Computed values

Within r2SCAN+rVV10, HNMe2 adsorbed on bare rutile GeO2(110) (molecular adsorption, coverage 0.93 nm⁻²) is found to have a closest bonding distance of adsorbate N to surface Ge of 2.06 angstrom, a smallest H-acceptor separation among adsorbate-donated N-H···O hydrogen bonds of 1.91 angstrom, a maximum adsorption-induced C–N bond length change of 0.031 angstrom, a maximum adsorption-induced N–H bond length change of 0.024 angstrom and a maximum adsorption-induced C–H bond length change of -0.012 angstrom.